compound	space group	method	result
Heusler TiMnCo2	Fm-3m	r2SCAN	E_form -0.38 eV atom⁻¹
HfZr2S	P-6m2	PBEsol, Reuss's bound at 300 K	Reuss lower bound on the bulk modulus at room temperature from GGA-PBEsol 116 GPa